AM05 gives a Cu substitutional on Ir (Cu_Ir) in PdCoIr2Si8 (Cmmm) (1/4 substitution) (remark: doubtful: it includes the strain energy of another functional's geometry) a ΔE_sub of 1.93 eV.